First-principles data

With HSE, we obtain for In4Al2AsSb5 in No. 156 a formation energy from the elements of -0.25 eV/atom.
With HSE, we obtain for PbSi3CGe3 in Amm2 (+2.25% biaxial strain in the (010) plane) a mean density of states in a window of roughly ±0.2 eV centred on EF of 0.218 states/eV per atom, a strain energy Es of 6.550 meV/atom and a mean in-plane normal stress in the tension-positive convention of 2.384 GPa.